At the r²SCAN level, an O atom (bonded to 2 In and 1 Zn; 2.79 Å from the defect) at an O vacancy holding two H (charge 0; as two H on metals; the missing O was bonded to 3 In and 1 Zn; nearest metals In at 2.1 Å, In at 2.1 Å, Zn at 2.3 Å, In at 2.5 Å and Zn at 2.9 Å) in amorphous In-Ga-Zn oxide (In:Ga:Zn = 3:1:1) (remark: such values missed their lab check; a learned potential made the glass) shows a C_Q(¹⁷O) of 4.61 MHz and a quadrupolar asymmetry parameter η$_Q$ of 0.89.

At the r2SCAN+rVV10 level, a 2-atom Fe cluster on bare Ge(100), with buckled dimers (p(2×2)) (lowest form found, including any reaction with the surface) (remark: this method missed its lab check; may include a change of the surface itself; an atom lies within the surface; includes the cost of raising sunken adatoms to the surface; it reacts with the surface, and a lower structure may well be missing) shows an energy released per atom when isolated adatoms aggregate into the cluster (positive if exothermic) of -0.34 eV.

At the rev-vdW-DF2//r2SCAN+rVV10 level, the reaction HI(g) → I(surface) + 1/2 H2(g) on initially clean Au(100) after adsorption of 3.0 I atoms per nm² (1.34 nm² supercell) (remark: r2SCAN+rVV10 missed its lab check) shows a mean differential reaction energy over the range from zero to this coverage of -1.28 eV.

At the HSE level, N$_\text{O}$-N$_\text{O}$ in IGZO (space group No. 10) (Ga and Zn ordered in rows, charge +1, spin 1/2, on the O site with 2 Ga and 2 Zn at a mean 1.99 Å and the O site with 2 Ga and 2 Zn at a mean 1.99 Å, about C2h symmetry, nucleus: O with 2 Ga at 1.88 to 2.16 Å and 2 Zn at 1.97 to 1.99 Å, 3.32 Å from the atom with the most spin, mean of 4 alike) shows a ¹⁷O principal hyperfine coupling constant (smallest in magnitude) of -1.26 MHz, a ¹⁷O principal hyperfine coupling constant (middle by magnitude) of -1.38 MHz, a largest-magnitude principal value of the ¹⁷O hyperfine tensor of -5.88 MHz and an A$_{iso}$^core(¹⁷O) of 1.16 MHz.

At the r²SCAN level, In diffusion by exchange with a vacancy in tantalum carbide (space group No. 225) (substitutional on the C site, paired with V_C) (remark: not checked against measurements) shows an impurity–vacancy binding energy (positive if attractive) of 0.22 eV.

According to harmonic transition-state theory on r2SCAN+rVV10//rev-vdW-DF2, the reaction Ru(CH2CHCHCH2)(CO)3* + O* → Ru(CH2CHCHCH)(CO)3* + OH* on Ru(0001) precovered with 10.1 O per nm² (1.59 nm² cell) (remark: the same calculation in rev-vdW-DF2 missed its lab check on clean surfaces' barriers; a ligand is bound by another atom than usual; may be too fast, as any rise to the separated fragments isn't counted) has a log10 of the site-normalized forward rate constant in s⁻¹ at unit coverages, 200 °C of -4.4, a log10 of the site-normalized forward rate constant in s⁻¹ at unit coverages, 300 °C of -0.8 and a log10 of the site-normalized forward rate constant in s⁻¹ at unit coverages, 400 °C of 1.8.

According to PBEsol at r2SCAN's lattice, B$_\text{Mg}$-B$_\text{Mg}$ in rock salt magnesium oxide (charge +2, Ci symmetry, local vibrational mode: the 2nd highest of 8, shared by the defect's B and B) (remark: its lab check passed, but had no case like this) has a wave number within the harmonic approximation of 1197 cm⁻¹.

According to HSE06 ΔSCF on r2SCAN+rVV10 geometries, a C atom (bonded to H and 2 C; one of 3 alike) of intact adsorbed pyridine on amorphous Si$_3$N$_4$ terminated with 4.3 F and 4.3 NH per nm² (0.86 nm⁻² coverage) (remark: its lab check passed, but had no case like this; one small patch, and a learned potential made the glass; the surface is metastable, as it has a lower form; less sure, as electrons probably drifted into a level that the hole pulls down) has a binding energy E$_b$ of the carbon 1s level with respect to the vacuum level of the surface without adsorbates (calibrated to one measured line) of 291.34 eV.

According to r2SCAN ΔSCF on r2SCAN+rVV10 geometries, a C atom (bonded to 2 H, C and Ga, and to Zr of the surface) of intact adsorbed GaEt3 on bare monoclinic ZrO2(-111) (coverage 0.75 per nm²) (remark: its lab check passed, but had no case like this) has a binding energy E$_b$ of the carbon 1s level with respect to the vacuum level of the surface without adsorbates (calibrated to one measured line) of 288.58 eV.

According to HSE06 on r2SCAN geometries, the O atom (of those within 4 Å) whose 1s level changes most at interstitial H (charge -1) in amorphous indium zinc oxide with an atomic In:Zn ratio of 2:1 (remark: such values missed their lab check; a learned potential made the glass; some sites may ionize in a larger cell; some sites aren't minima in HSE06; some sites include a lasting rearrangement of the glass; most sites probably have a lower form) has a mean magnitude of the nuclear quadrupole coupling constant C_Q of ¹⁷O over the 6 sites bonded to 3 In of 4.75 MHz, a mean absolute nuclear quadrupole coupling constant C_Q of oxygen-17 across the 10 sites bonded to 3 indium and 1 zinc neighbours of 2.77 MHz, a mean magnitude of the nuclear quadrupole coupling constant C_Q of ¹⁷O over the 4 sites bonded to 4 In of 3.17 MHz and a mean absolute nuclear quadrupole coupling constant C_Q of oxygen-17 across the 3 sites bonded to 1 indium and 2 zinc neighbours of 4.44 MHz.

According to HSE06 ΔSCF on r2SCAN geometries, a metal with a share of the trapped electrons at an O vacancy holding one H (charge -1; with two electrons trapped on metals) in amorphous gallium zinc oxide with an atomic Ga:Zn ratio of 1:2 (remark: not checked against measurements; a learned potential made the glass; without the cell's charged background, about 0.2 eV higher per unit of positive charge; some sites may ionize in a larger cell; some sites include a lasting rearrangement of the glass; most sites are probably less stable than at charge +1) has a Zn 2p ⟨ΔE$_b$⟩ over the 3 sites with bonds to 2 O (zero at the mean Zn binding energy of the film without defects) of 0.11 eV and a Zn 2p ⟨ΔE$_b$⟩ over the 21 sites with bonds to 3 O (zero at the mean Zn binding energy of the film without defects) of -0.22 eV.

At the r²SCAN level, La interstitial at the perfect 60° dislocation in silicon (space group No. 227) (Burgers vector 1/2⟨110⟩, line along ⟨110⟩, glide plane (111), core structure: glide set, with a 5/7 ring and its core atoms paired along the line, one defect per 15.4 Å of line) shows a nearest-neighbour distance of La in the bulk, charge state +1 of 2.91 Å and a Löwdin atomic charge on La in the bulk (q = +1) of 0.60 e.